1. rhombohedral Al₂ZnAu₄Y (R3̄m, #166): r²SCAN reflectivity for light of wavelength 450 nm 56 %, reflectivity for light of wavelength 550 nm 61 %, reflectivity for light of wavelength 633 nm 66 %, reflectivity for light of wavelength 650 nm 69 %
2. Ba5Au4In (P4/mmm): r²SCAN reflectivity for light of wavelength 450 nm 40 %, reflectivity for light of wavelength 550 nm 44 %, reflectivity for light of wavelength 633 nm 49 %, reflectivity for light of wavelength 650 nm 51 %
3. hexagonal Sn₃IrRh₂La₃ (P6̄2m, #189): r²SCAN reflectivity for light of wavelength 450 nm 51 %, reflectivity for light of wavelength 550 nm 49 %, reflectivity for light of wavelength 633 nm 47 %, reflectivity for light of wavelength 650 nm 48 %
4. hexagonal Cu₉Mg₂Yb (P6₃/mmc, #194): r²SCAN reflectivity for light of wavelength 450 nm 62 %, reflectivity for light of wavelength 550 nm 70 %, reflectivity for light of wavelength 633 nm 79 %, reflectivity for light of wavelength 650 nm 80 %
5. orthorhombic Ag₂Mg₃Sc₃ (Pmmm, #47): r²SCAN reflectivity for light of wavelength 450 nm 48 %, reflectivity for light of wavelength 550 nm 50 %, reflectivity for light of wavelength 633 nm 54 %, reflectivity for light of wavelength 650 nm 55 %
6. orthorhombic PdZrMg₂ (Cmcm, #63): r²SCAN reflectivity for light of wavelength 450 nm 52 %, reflectivity for light of wavelength 550 nm 61 %, reflectivity for light of wavelength 633 nm 64 %, reflectivity for light of wavelength 650 nm 64 %
7. rhombohedral In₄MgY₃Te₈ (R3̄m, #166): r2SCAN+rVV10 reflectivity for light of wavelength 450 nm 42 %, reflectivity for light of wavelength 550 nm 38 %, reflectivity for light of wavelength 633 nm 34 %, reflectivity for light of wavelength 650 nm 34 %
8. SrRhAlSi2 (I-4m2): r²SCAN reflectivity for light of wavelength 450 nm 50 %, reflectivity for light of wavelength 550 nm 47 %, reflectivity for light of wavelength 633 nm 48 %, reflectivity for light of wavelength 650 nm 48 %